Computed values

PBE0-D3(BJ)//ωB97X-D3(BJ) predicts that the gas-phase dissociative electron attachment e⁻ + SiCl2Br2 → SiClBr2⁻ + Cl (remark: not checked against measurements) has a thermochemical threshold energy at 0 K of 1.50 eV. DD-r²SCAN predicts that silicon-site magnesium next to a vacant oxygen site in low quartz (SiO2) (in its lowest form at each charge) (remark: its two charges lie on unlike sites or axes; not checked against measurements) has a transition level above valence band (0/-1) of 6.62 eV, a pressure coefficient of the transition level's height above the valence band (0/-1) of 61 meV/GPa and a pressure coefficient of the transition level's depth below the conduction band (0/-1) of 68 meV/GPa. RPBE + harmonic transition-state theory on rescaled r²SCAN geometries and vibrations predicts that migration of the oxygen interstitial in hexagonal Os (P6_3/mmc, #194) (in the fastest direction, along [001], under 1 bar of O2, as if the solution stayed dilute and no compound formed) (remark: the same calculation in r2SCAN missed its lab check on diffusivities; reaching this path from the most stable site may cost more) has a log10 of the permeability in atoms/(m s) (100 °C) of -41.2, a log10 of the permeability in atoms/(m s) (400 °C) of -15.1 and a log10 of the permeability in atoms/(m s) (800 °C) of -2.9. DFT (r2SCAN) predicts that an O atom (bonded to 2 In and 1 Zn; to 3 In and 1 Zn without the defect; 3.77 Å from the defect) at an O vacancy holding one H (charge -1; as H on metal; the missing O was bonded to 2 In and 1 Ga; nearest metals In at 1.9 Å, Ga at 1.9 Å, In at 2.1 Å, Zn at 3.9 Å and Zn at 3.9 Å) in amorphous InGaZnO4 with a low mass density of 5.53 g cm⁻³ (remark: not checked against measurements; a learned potential made the glass; metals trap two of the electrons, and in HSE06 such forms are almost never as stable as charge +1; without the cell's charged background, about 0.2 eV higher per unit of positive charge; with the core hole its sign may differ) has an initial-state O 1s binding-energy shift (relative to its element's mean in the defect-free film) of -0.35 eV and an initial-state O 1s binding-energy shift (relative to the same atom without the defect) of -0.09 eV. DFT (r2SCAN) gives cubic InP (F-43m, #216) (in compression along [111], other stresses relaxed) a transverse strain (perpendicular to the load and to [1-10], at 12% compressive strain) of 3.2 %, a transverse strain (perpendicular to the load and to [1-10], at 14% compressive strain) of 3.8 %, a transverse strain (perpendicular to the load and to [1-10], at 16% compressive strain) of 4.4 %, a transverse strain (perpendicular to the load and to [1-10], at 18% compressive strain) of 5.1 %, a transverse strain (perpendicular to the load and to [1-10], at 20% compressive strain) of 5.8 % and a transverse strain (perpendicular to the load and to [1-10], at 22% compressive strain) of 6.5 %. ωB97M-V/SMD//B3LYP-D4 predicts that the transition state in the aqueous cleavage of the Ge-H bond of GeH(GeH3)2-H (a cluster model of germanium) by H3PO4 (3 further explicit waters, etchant at 1 mol/L, direct path with no adduct; at this point: Ge-O forms, Ge-H breaks and 3 H transfers) has a Ge-H Wiberg bond order (bond to the leaving group) of 0.41, an intrinsic atomic orbital charge on the central Ge of 0.35 e, an intrinsic atomic orbital charge on the leaving H of -0.17 e and a Ge-O Wiberg bond order (forming bond) of 0.25. DFT (LDA) gives a bilayer of H-WSTe (S-W-Te from the bottom) on WSe2 sliding from AbA BcB to AbA CaC stacking (sites lettered from the bottom, anions in capitals, strained to a common lattice) (remark: not checked against measurements) a lattice constant of 3.276 Å, a change in the electrostatic potential step (vacuum above minus below) of 186.2 mV, a switchable 2D polarization (half the magnitude of the change in the vertical dipole per area) of 0.824 pC/m, a sliding barrier (out of AbA BcB stacking) of 25.85 meV per unit cell, a sliding barrier per area (out of AbA BcB stacking) of 2.782 meV/Å² and a sliding barrier (out of AbA CaC stacking) of 15.11 meV per unit cell. PBEsol on rescaled r²SCAN geometries gives an unsupported (10-10) film with a thickness of 1.12 nm, made of hexagonal MoP (P-6m2, #187) (8 atomic layers, unlike faces with the top one P-terminated, with 9.7 H atoms/nm² adsorbed in an ordered layer on the top face) (remark: not checked against measurements) an adsorption energy per H atom (against ½ H2, negative if bound, without zero-point energy) of -0.39 eV. RPBE//rev-vdW-DF2 gives the reaction Rh(CF3C(O)CC(CF3)O)* → Rh* + CF3C(O)CC(CF3)O* on Rh(111) (remark: this method puts whole depositions too far uphill) a reaction energy (each species adsorbed separately) of 0.00 eV. RPBE gives a manganese substitutional next to a monovacancy in Nb (in the lowest form on its migration path) (remark: the same calculation in PBEsol missed its lab check) a relaxation volume of -15.8 Å³. hybrid DFT (HSE06) predicts that a stack of monoclinic ZrO2(010) between TiN(001) electrodes (interface 1) (remark: one small model of the interface; this method failed its lab check) has an electron barrier from the Fermi level to the oxide's CBM of 0.57 eV. r²SCAN+rVV10 on r²SCAN geometries gives an interstitial indium impurity in amorphous hydrogenated silicon-rich nitride (SiN:H, 13% H) (mean over cells' lowest sites) (remark: not checked against measurements; the glass is a bond-switching model; a charge between them is left out, as it didn't stay on the guest; inside a band) a transition level above valence band (+3/+1) of -0.38 eV. r²SCAN+rVV10 gives polar orthorhombic (Pca21) Hf0.5Zr0.5O2 with Pb on 3.12% of the cation sites and compensating vacancies on 1.56% of the O sites (stress-free, one quasi-random Zr16Hf15PbO63 cell, uniform polarization reversal with the polar and spacer layers swapping roles) (remark: not checked against measurements) an energy of the reversed state relative to the start, with the dopants left in place of 25.1 meV per formula unit and a spontaneous polarization (half the charge switched along c) of 50.2 μC/cm². LAK on r²SCAN geometries predicts that a Ga atom (neighbours O at 1.79, 1.84, 1.87 and 1.87 Å; nearest metal Ga at 2.75 Å; 2.57 Å from the defect) at interstitial H (charge 0; as unbonded H; nearest metals Ga at 2.6 Å, Ga at 2.9 Å, Ga at 2.9 Å, Ga at 2.9 Å and Ga at 3.0 Å) in amorphous Ga2O3 (remark: a learned potential made the glass; the structure isn't a minimum in HSE06; the isotropic part lacks core polarization; this form is never the stable one in HSE06) has an isotropic ⁶⁹Ga hyperfine coupling of -41.6 MHz, a principal ⁶⁹Ga hyperfine value (smallest in size) of -39.9 MHz, a principal ⁶⁹Ga hyperfine value (middle in size) of -41.9 MHz and a principal ⁶⁹Ga hyperfine value (largest in size) of -43.1 MHz. hybrid DFT (HSE06) gives half-Heusler SnAuMg (r2SCAN structure) a mean Fermi velocity of 12.4 ×10⁵ m/s. r²SCAN ΔSCF on r²SCAN+rVV10 geometries predicts that fluorinated bixbyite Y2O3(111), with 9.3 F per nm² (remark: its lab check passed, but had no case like this; one of several forms of this termination) has a core-level O 1s binding energy (interior line, about 4 Å deep, from the vacuum level, calibrated to one measured line) of 533.85 eV.